BaHgO2 (space group R-3m) by RPA@r²SCAN -> E$_{form}$ -1.78 eV atom⁻¹
ordered Hf$_{0.5}$Zr$_{0.5}$RuN$_{2}$ (space group P2/m) by PET-MAD-S 1.6 (machine-learned potential) -> E$_{form}$ -0.91 eV atom⁻¹
IrMgVZn (space group F$\bar{4}$3m) by HSE06 -> E$_{form}$ -0.29 eV atom⁻¹
AuCuHgLa (space group Amm2), (1,1) superlattice by vdW-DF-C09 (remark: doubtful: it includes the strain energy of another functional's geometry) -> E$_{form}$ -0.39 eV atom⁻¹
ordered Sr$_{0.5}$Ca$_{0.5}$Pt$_{2}$Sb$_{2}$ (space group P4/nmm), (2,2) superlattice by PET-MAD-S 1.6 (machine-learned potential) -> E$_{form}$ -0.81 eV atom⁻¹
Au$_{2}$NiRu (space group P4mm) by PET-OMat-S (machine-learned potential) -> E$_{form}$ 0.18 eV atom⁻¹
SrCaPd2Ga (space group P2), 2 + 2 superlattice by PBEsol -> E$_{form}$ -0.70 eV atom⁻¹
AlNiTcTi (space group F$\bar{4}$3m) by RPA@r²SCAN -> E$_{form}$ -0.55 eV atom⁻¹